First-principles data

Task: estimate the transition-state theory on rev-vdW-DF2//r2SCAN+rVV10 result for the reaction Mo(CO)6 → Mo(CO)5* + CO on hydroxylated m-HfO<sub>2</sub>(-111) (2.3 terminal OH/nm², 2.3 bridging OH/nm²) (supercell area 1.31 nm², p<sub>gas</sub> = 10 Pa) (remark: this method missed its lab check on sticking probabilities; with estimated vibrations).
Answer: activation energy for reaction out of the adsorbed state from the Arrhenius equation at 250 °C 1.28 eV, log10(k/s⁻¹) from the adsorbed state at 250 °C 1.0, log10 of the back-reaction rate constant in s⁻¹ at 250 °C 3.4 and log10 of the reaction probability at 250 °C -11.5

Task: estimate the transition-state theory on rev-vdW-DF2//r2SCAN+rVV10 result for the reaction O-H* + Mo(PhEt)2 → O-Mo(PhEt)(PhEt·H)* (Mo(PhEt)2 = bis(ethylbenzene)molybdenum) on OH-terminated α-cristobalite SiO<sub>2</sub>(101) (single silanols, 4.9 OH/nm²) (supercell area 1.63 nm², p<sub>gas</sub> = 10 Pa) (remark: this method missed its lab check on sticking probabilities; a lower path may exist).
Answer: activation energy for reaction out of the adsorbed state from the Arrhenius equation at 250 °C 1.28 eV, log10(k/s⁻¹) from the adsorbed state at 250 °C -0.6, log10 of the back-reaction rate constant in s⁻¹ at 250 °C 4.5 and log10 of the forward rate per site in s⁻¹ at 250 °C, ignoring the reverse reaction -7.3

Q: What does transition-state theory on rev-vdW-DF2//r2SCAN+rVV10 give for the reaction Ru(C6H6)(chd) → C12H13Ru* + H* (by C-H scission; Ru(C6H6)(chd) = (benzene)(1,3-cyclohexadiene)ruthenium) at a full inhibitor layer of aniline (bound by aniline → C6H6N* + ½ H2; 5.4 per nm²), less one molecule per cell, on clean Cu(111) (supercell area 1.48 nm², p<sub>gas</sub> = 10 Pa) (remark: not checked against measurements; a higher saddle may lie on the way; an unconfirmed saddle; with estimated vibrations)?
A: The activation energy for reaction out of the adsorbed state from the Arrhenius equation at 250 °C is 3.60 eV, the log10(k/s⁻¹) from the adsorbed state at 250 °C is -21.1 and the log10 of the reaction probability at 250 °C is -34.4.

Task: estimate the transition-state theory on optB88-vdW//r2SCAN+rVV10 result for the reaction Mo(C6H6)2 → C12H11Mo* + H* (by C-H scission) at a full inhibitor layer of butanethiol (bound by BuSH → C4H9S* + ½ H2; 6.1 per nm²) on clean W(110) (supercell area 1.48 nm², p<sub>gas</sub> = 10 Pa) (remark: not checked against measurements; from a constrained structure, not a true saddle; the inhibitors move aside, over an unknown barrier; with estimated vibrations).
Answer: activation energy for reaction out of the adsorbed state from the Arrhenius equation at 250 °C 6.65 eV and log10(k/s⁻¹) from the adsorbed state at 250 °C -52.1

Q: What does transition-state theory on r2SCAN+rVV10 give for the reaction Mo(CO)6 → Mo(CO)5* + CO* at a full inhibitor layer of 3-hexyne (bound by hexyne → C6H9* + ½ H2; 2.8 per nm²) on bare TiN(100) slab (supercell area 1.78 nm², p<sub>gas</sub> = 10 Pa) (remark: not checked against measurements; from a constrained structure, not a true saddle; its electronic state is in doubt; with estimated vibrations)?
A: The activation energy for reaction out of the adsorbed state from the Arrhenius equation at 250 °C is 1.10 eV, the log10(A / s⁻¹) for the reaction from the adsorbed state at 250 °C is 10.6, the log10(k/s⁻¹) from the adsorbed state at 250 °C is 0.0, the log10 of the back-reaction rate constant in s⁻¹ at 250 °C is 8.8 and the log10 of the forward rate per site in s⁻¹ at 250 °C, ignoring the reverse reaction is -8.1.

Q: What does transition-state theory on ωB97M-V//r2SCAN+rVV10 give for the reaction Si-H* + HfCp(NMe2)3 → Si-Hf(C5H5)(NMe2)2* + HNMe2 (HfCp(NMe2)3 = (cyclopentadienyl)tris(dimethylamido)hafnium) on H/Si(110) (1 H on each first-layer Si) (supercell area 1.25 nm², p<sub>gas</sub> = 10 Pa) (remark: r2SCAN+rVV10 missed its lab check on sticking probabilities; a higher saddle may lie on the way)?
A: The activation energy for reaction out of the adsorbed state from the Arrhenius equation at 250 °C is 0.88 eV, the log10(k/s⁻¹) from the adsorbed state at 250 °C is 3.9 and the log10 of the reaction probability at 250 °C is -8.9.

Q: What does transition-state theory on rev-vdW-DF2//r2SCAN+rVV10 give for the reaction Ru(cymene)(chd) → C16H21Ru* + H* (by C-H scission; Ru(cymene)(chd) = (1,3-cyclohexadiene)(p-cymene)ruthenium) at a full inhibitor layer of bis(dimethylamino)dimethylsilane (bound by SiMe2(NMe2)2 → SiC6H17N2* + ½ H2; 1.9 per nm²), less one molecule per cell, on clean Ru(0001) (supercell area 1.57 nm², p<sub>gas</sub> = 10 Pa) (remark: not checked against measurements; from a constrained structure, not a true saddle; the top may be a constrained point on the way into the layer; with estimated vibrations)?
A: The activation energy for reaction out of the adsorbed state from the Arrhenius equation at 250 °C is 0.86 eV, the log10(k/s⁻¹) from the adsorbed state at 250 °C is 4.0 and the log10 of the reaction probability at 250 °C is -4.4.

Q: What does transition-state theory on HSE06-D3(BJ)//r2SCAN+rVV10 give for the reaction MoOF3* + H2 → MoHOF2* + HF on O-MoOF<sub>3</sub>*-bearing amorphous Al<sub>2</sub>O<sub>3</sub> surface with 7.2 OH per nm², made by O-H* + MoOF<sub>4</sub> → O-MoOF<sub>3</sub>* + HF (supercell area 1.11 nm², p<sub>gas</sub> = 10 Pa) (remark: not checked against measurements; a lower path may exist; one patch of a glass that a learned potential made; the slab has a lower form)?
A: The activation energy for reaction out of the adsorbed state from the Arrhenius equation at 250 °C is 1.30 eV, the log10(k/s⁻¹) from the adsorbed state at 250 °C is -1.9, the log10 of the back-reaction rate constant in s⁻¹ at 250 °C is 9.8 and the log10 of the reaction probability at 250 °C is -14.9.